{"formula": "MgBeSi2As4", "sg": "I-4, tetragonal", "xc": "DFT (PBEsol)", "single-crystal elastic constant C13 [GPa]": 54.61, "single-crystal elastic constant C33 [GPa]": 107.3, "single-crystal elastic constant C44 [GPa]": 49.59, "Hill-averaged Poisson ratio": 0.273, "longitudinal wave velocity of the polycrystalline aggregate [km s⁻¹]": 5.651, "shear sound speed (polycrystalline) [km s⁻¹]": 3.159}